Compound  Symmetry  Case  Theory  Remark  Result
SiC  P63mc  interstitial H at the quadruple Shockley stacking fault (4,4) on (0001), 4H polytype, Zhdanov numbers counted towards the Si face, charge +1  PBEsol on rescaled r2SCAN geometries (VASP)  not checked against measurements; a relaxation didn't converge; uncertain by about 0.01 eV from the potential step across the fault  energy of segregation from the guest's lower-energy side of the polar fault to its preferred site within or next to the fault (negative when bound) 0.067 eV
ZnTe  F-43m  Ag on Zn's site at the intrinsic stacking fault on (111), charge -1  PBEsol on r2SCAN geometries  not checked against measurements  dopant segregation energy at the site closest to the fault plane, taken from the side of the polar fault with the lower dopant energy, negative values meaning segregation is favored 0.005 eV
InN  P6$_{3}$mc  Fe substituting for In at an IDB*-type inversion domain boundary on (10$\bar{1}$0), charge 0  r2SCAN  not checked against measurements  segregation energy at the site closest to the fault plane (negative = bound) -0.057 eV; minimum segregation energy among sites near the fault, negative if attractive -0.081 eV
TiN  Fm$\bar{3}$m  zirconium on a titanium site at a coherent twin boundary on (111) passing through the cation plane  r2SCAN  not checked against measurements  segregation energy at the site closest to the fault plane (negative = bound) -0.380 eV; change in fault energy per 1% of sites, estimated for a dilute random solid solution -4.4 mJ/m²
Ge  Fd$\bar{3}$m  interstitial Pd at the (111) extrinsic stacking fault, charge 0  r2SCAN (VASP)  not checked against measurements  segregation energy at the most favorable site in or next to the fault (negative if bound) -0.106 eV
TaSi$_{2}$  P6$_{2}$22  Pd replacing Ta at a stacking fault with (0001) fault plane, with a shift of 1/6[2-1-10]  r2SCAN  not checked against measurements  segregation energy at the site closest to the fault plane (negative = bound) 0.303 eV; minimum segregation energy among sites near the fault, negative if attractive -0.377 eV; change in fault energy per 1% of sites, estimated for a dilute random solid solution -1.6 mJ/m²
IrAl  Pm-3m  Nb on Ir's site at the antiphase boundary on (110), with a shift of 1/2[1-11], after sliding sideways from the ideal structure  r2SCAN  not checked against measurements; the guest's magnetic state differs between sites  segregation energy at the site closest to the fault plane (negative = bound) -0.654 eV
AlN  P6$_{3}$mc  tin replacing nitrogen at the prismatic stacking fault on the (11$\bar{2}$0) plane, with a shift of 1/2[1-101], charge -1  r2SCAN  not checked against measurements  segregation energy at the site closest to the fault plane (negative = bound) -1.973 eV
W  Im-3m  Ca on W's site at the coherent twin boundary on (112)  RPBE on r2SCAN geometries  not checked against measurements; the reference site may not be converged  segregation energy at the site closest to the fault plane (negative = bound) -0.139 eV; minimum segregation energy among sites near the fault, negative if attractive -0.257 eV
GaSb  F-43m  In on Ga's site at the intrinsic stacking fault on (111), charge 0  HSE06 on r2SCAN geometries  not checked against measurements  segregation energy at the site closest to the fault plane (negative = bound) -0.028 eV
Ru  P6$_{3}$/mmc  S replacing Ru at the coherent twin interface with (10$\bar{1}$2) twin plane  r2SCAN  not checked against measurements; the reference site may not be converged; a lower structure may be missing  segregation energy E$_{seg}$ at the fault-plane site with the smaller atomic volume, negative if segregation is favourable -1.481 eV
Co in place of one Ta atom in the top plane of the Ta(110) surface  -  -  rev-vdW-DF2  this method missed its lab check on pure metals; a lower magnetic state may have been missed; reference state: a lower magnetic state may have been missed  solute segregation energy (zero at the corresponding site 4.6 Å deep, negative where this site is more stable) -0.18 eV
Al  Fm$\bar{3}$m  Ti substituting for Al at the unstable stacking fault for 1/6[11$\bar{2}$] slip on (111)  r2SCAN  not checked against measurements  segregation energy at the site closest to the fault plane (negative = bound) -0.043 eV; change in fault energy per 1% of sites, estimated for a dilute random solid solution -1.7 mJ/m²
Al$_{3}$Sc  Pm$\bar{3}$m  Cr replacing Al at the coherent twin interface with (111) twin plane  r2SCAN  not checked against measurements  segregation energy at the site closest to the fault plane (negative = bound) -0.070 eV; change in fault energy per 1% of sites, estimated for a dilute random solid solution -1.6 mJ/m²
InP  F$\bar{4}$3m  O_P at the ISF on the (111) plane, charge +1  HSE06 on r2SCAN geometries (VASP)  not checked against measurements; uncertain by about 0.005 eV from the potential step across the fault  dopant segregation energy at the site closest to the fault plane, taken from the side of the polar fault with the lower dopant energy, negative values meaning segregation is favored -0.001 eV; minimum segregation energy over sites near the planar fault, for the side of the polar fault on which the defect has the lower energy, negative if bound to the fault -0.023 eV
WSi$_{2}$  I4/mmm  Ga replacing W at a stacking fault with (110) fault plane, with a shift of 1/4[1-11]  PBEsol on r2SCAN geometries  not checked against measurements  segregation energy at the site closest to the fault plane (negative = bound) -0.061 eV; minimum segregation energy among sites near the fault, negative if attractive -0.292 eV
one O atom replacing one Al atom 2.9 Å under the Al-terminated (100) face of NiAl  -  O relaxes off the site  r2SCAN+rVV10 on rescaled rev-vdW-DF2 geometries  the same calculation in rev-vdW-DF2 missed its lab check on pure metals; run without spin, though it may be magnetic; metastable, as a structure with a displaced host atom lies lower  solute segregation energy (zero at the corresponding site 5.7 Å deep, negative where this site is more stable) -1.26 eV
Os  P6$_{3}$/mmc  (0001) intrinsic stacking fault of type I2 with an B interstitial  RPBE on r2SCAN geometries  not checked against measurements  E$_{seg}$ at the most favorable fault site, negative for attraction to the fault -1.686 eV
Nb  Im$\bar{3}$m  Co substituting for Nb at the unstable stacking fault for 1/2[1$\bar{1}$1] slip on (110)  PBEsol on r2SCAN geometries  not checked against measurements; this method finds another magnetic state  segregation energy at the site closest to the fault plane (negative = bound) 0.053 eV; minimum segregation energy among sites near the fault, negative if attractive 0.031 eV
C in place of one Rh atom 0.5 Å below the Si-terminated MnP-type RhSi(011) surface  -  axes b < a < c, C relaxes off the site  rev-vdW-DF2  this method missed its lab check on pure metals; reference state: a whole plane shifted sideways, so it may depend on the slab's size  solute segregation energy (zero at the corresponding site 3.3 Å deep, negative where this site is more stable) -0.11 eV
Cu  Fm$\bar{3}$m  Hf_Cu at the ISF on the (111) plane  r2SCAN  not checked against measurements  segregation energy at the site closest to the fault plane (negative = bound) -0.035 eV
single Mg-for-Co substitution 3.0 Å under the mixed Co–Si termination of CoSi(100)  -  -  rev-vdW-DF2  this method missed its lab check on pure metals  solute segregation energy (zero at the corresponding site 4.3 Å deep, negative where this site is more stable) -0.41 eV
Mo  Im$\bar{3}$m  La replacing Mo at the coherent twin interface with (112) twin plane  r2SCAN  not checked against measurements  segregation energy at the site closest to the fault plane (negative = bound) -0.278 eV; minimum segregation energy among sites near the fault, negative if attractive -0.595 eV
GaN  P6$_{3}$mc  substitutional Be solute on the Ga site at the (0001) growth fault (I1), charge -1  r2SCAN  not checked against measurements  dopant segregation energy at the site closest to the fault plane, taken from the side of the polar fault with the lower dopant energy, negative values meaning segregation is favored 0.081 eV; minimum segregation energy over sites near the planar fault, for the side of the polar fault on which the defect has the lower energy, negative if bound to the fault 0.001 eV